HSE06 run on orthorhombic MnFeSi8 (Cmmm, no. 65) (remark: doubtful) finished: formation energy = 0.15 eV/atom
HSE06 run on CuAg3 (P-6m2) finished: volume = 16.5 Å³/atom
PET-OMAD-S (machine-learned potential) run on hexagonal Ca3Sr3As4P2 (P-62m, no. 189) finished: volume = 26.9 Å³/atom
PBEsol run on trigonal BaMg2SbBi (P3m1, no. 156) (remark: doubtful) finished: static dielectric constant = 18.0